DFT-r2SCAN predicts that LaScGe₃ (P6₃/mmc) has a shear modulus of 48 GPa and a Young's modulus of 121 GPa.
DFT-r2SCAN predicts that the (111) surface of MnCu3 (Pm-3m) has an adsorption energy of F by r2SCAN of -0.721 eV.
DFT-HSE06 gives ZnSiO3 (Pbca) a calculated least direct gap of 5.54 eV.
r2SCAN+rVV10 gives Bi₄O₃(BO₃)₂ (P2₁/c) a bulk modulus of 88 GPa.
DFT-HSE06 predicts that ZnInSbTe (R3m) has a calculated band gap of 1.02 eV.
DFT-r2SCAN gives Sc2NH (P3m1) (remark: the magnetic order is undecided) a net magnetic moment of 0.17 μB/atom.
PBEsol+U, on the structure from r2SCAN gives Ca₃Mo₂O₇ (Cmc2₁) an electronic permittivity of 5.84.
DFT-r2SCAN gives anti-Th3P4-type Y₄Sb₃ (321) a surface energy of 0.97 J/m2.
r2SCAN+D4 predicts that Bi₄TeSe₂ (R3̄m) has an elongation of the equilibrium shape of 1, a flatness of the equilibrium shape of 2.18, a share of the equilibrium shape on its main form of face of 48 %, a mean surface energy of the equilibrium shape of 0.33 J/m², a formation energy of a 5 nm particle of -0.157 eV per atom and a sphericity of the equilibrium shape of 0.82.
DFT-r2SCAN gives OsSb (P6₃/mmc) a bulk modulus of 182 GPa.
DFT-r2SCAN predicts that Fe7Ni5 (P4/mmm) has a formation energy of -0.07 eV/atom.
r2SCAN+rVV10 gives delafossite copper gallium oxide (011̄2) (R3̄m) an ionization energy of 4.94 eV.
r2SCAN+rVV10 gives CaZn₂F₆ (P3̄1m) a formation energy of -3.15 eV/atom.
DFT-r2SCAN gives CsCa(CO₃)F (P6̄2m) a depth of the self-trapped hole's level of 1.84 eV and a hole self-trapping energy of 0.833 eV.
r2SCAN+rVV10 gives Cu₈Hg₄AuSi₃Te₈Se₈ (C2) a volume of 24.9 Å³/atom.
r2SCAN+U gives Lu₇ZrW₈O₃₂ (P1) a density of 9.77 g/cm³ and an energy above competing phases of 23 meV/atom.
DFT-r2SCAN predicts that a neutral V_N center in ZnTi₃N₂ (P6₃/mmc) (nitrogen-rich environment) has a formation energy of 4.09 eV.
DFT-r2SCAN gives FeCo₅ (Cmmm) a formation energy of -0.07 eV/atom.
DFT-HSE06 gives Ag7AuTa4Nb4O24 (I4mm) a calculated band gap with spin-orbit coupling of 2.60 eV, a density of 8.10 g/cm³ and an energy above competing phases of 84 meV/atom.
the study of a defect (r2SCAN, against HSE06's band edges) predicts that interstitial Ni in ErVO4 (I41/a) has a defect's formation energy in mid-gap, under the growth that favours it of 0.60 eV and an interstitial's formation energy in mid-gap, from its element of 0.60 eV.
DFT-r2SCAN gives YMg₃Ru (Pnma) a calculated band gap of 0.00 eV.
DFT-r2SCAN predicts that a neutral V_O center in Ba₃Ti₃O₈ (C2/m) has a change of the net moment by a vacancy of -1.7 μB.
r2SCAN+rVV10 gives bismuth monotelluride (P3̄m1) a net magnetic moment of 0.00 μB/atom.
DFT-r2SCAN gives ZrPdZn (P6₃/mmc) a net magnetic moment of 0.00 μB/atom.
DFT-HSE06 predicts that BaSi₆ON₈ (Imm2) has a calculated least direct gap of 5.72 eV and a calculated band gap with spin-orbit coupling of 5.62 eV.
DFT-r2SCAN gives Sr5Bi3 (P63/mcm) (remark: the magnetic order is undecided) a largest atomic moment of 0.06 μB, a magnetisation of 0.04 T and a size of the spin polarisation at Fermi level of 26 %.
DFT-r2SCAN predicts that Hf₈BC₇ (Fm3̄m) (non-spin-polarized) has a formation energy of -1.00 eV/atom.
r2SCAN+rVV10 gives Ni₄Pt₅ (C2/m) a density of 16.80 g/cm³, an energy above competing phases of 41 meV/atom, a cohesive energy of 5.67 eV/atom and a states at Fermi level of 1.07 per eV per atom.
DFT-r2SCAN predicts that Ta₄GaB (101) (P4/nbm) has a work function of 4.04 eV.
DFT-r2SCAN gives high-temperature barium metasilicate (001) a semilocal electron affinity of 0.16 eV and a semilocal ionisation energy of 5.52 eV.
r2SCAN+rVV10 gives Bi₄Cu₄Se₉ (Pnma) a density of 7.37 g/cm³, an energy above competing phases of 24 meV/atom and a cohesive energy of 3.31 eV/atom.
DD-RSH-CAM with spin-orbit coupling predicts that Zn₃TeS₂ (Cc) has a calculated band gap of 2.97 eV.